DFT results

Task: estimate the rev-vdW-DF2 result for Hf2 Se6 Sn1 (P-31m).
Answer: bulk modulus B 32 GPa

Task: estimate the PET-OMAD-S (machine-learned potential) result for SnPdTe3Se (P3m1).
Answer: minimum optical phonon frequency ω_min at the Γ point (imaginary modes negative) 42.11 cm-1

Task: estimate the PBEsol result for Ca2 H1 Sb1 (P4/nmm).
Answer: directional harmonic mean hole mass ⟨1/mh*⟩⁻¹ 0.408 m_0, Hill shear modulus 33.36 GPa, isotropic Young's modulus in the Voigt–Reuss–Hill (VRH) scheme 80.32 GPa, elastic stiffness c11 84.84 GPa and elastic stiffness c12 27.20 GPa

Q: What does LDA (VWN) give for tetragonal perovskite KNbO3?
A: The theoretical lowest direct band-gap energy E_dir is 2.468 eV.

Q: What does TM give for Ru1 Si1 (Fm-3m)?
A: The formation energy is -0.01 eV per atom.
Experimentally, Ru1 Si1 (phase not stated) has a formation enthalpy of -84.098 kJ/mol, or -0.43581 eV/atom.

Q: What does PBEsol give for Au2 Rh7 (P-31m)?
A: The ρ_calc is 14.41 g/cm³, the ⟨dNN⟩ is 2.652 Å, the lattice parameter a is 4.721 Å, the lattice parameter c is 6.655 Å and the mean bond length between the Rh site and its 12 nearest neighbours is 2.716 Å.

Q: What does r2SCAN give for Al2 Ga2 N7 Sc3 (I4mm)?
A: The me* is 0.26 m_0.

Q: What does PBEsol give for ScBiTe3 (P-1)?
A: The theoretical band gap Eg is 0.72 eV.

Task: estimate the Stillinger-Weber (force field) result for Cd2 Hg3 S2 Se3 (Cm) (-2.4% biaxial strain in the (100) plane).
Answer: V/N 26.0 Å³/atom

Task: estimate the PBEsol result for Ba3 Nb2 O9 Ti1 (P-3m1).
Answer: theoretical band gap Eg 0.00 eV

Q: What does PBE0-1/3 give for Ga2 Se3 (Pnma) (on the lattice of Sb2Se3)?
A: The theoretical lowest direct band-gap energy E_dir is 2.845 eV and the median energy of optical transitions is 6.701 eV.
Experimentally, unstrained Ga2 Se3 (α, sphalerite, F-43m) has a smallest direct gap of 2.1 eV.

Task: estimate the PBEsol result for Br3 Rb1 Ti1 (P63/mmc) (-1.6% biaxial strain in the (11-20) plane).
Answer: V/N 28.1 Å³/atom

Task: estimate the PBEsol result for Ag1 Co2 Cu1 (I-4m2).
Answer: formation energy 0.21 eV per atom

Task: estimate the HSE06+D3 result for C11H8BrN3O (P-1) (at 3 GPa).
Answer: theoretical lowest direct band-gap energy E_dir 3.121 eV

Q: What does HSE06 give for Cd3 O8 P2 (P-1)?
A: The elastic Debye temperature θD is 284.7 K.

Task: estimate the PBEsol result for Ag2 Ge1 Si1 Te4 (Ama2).
Answer: formation energy 0.05 eV per atom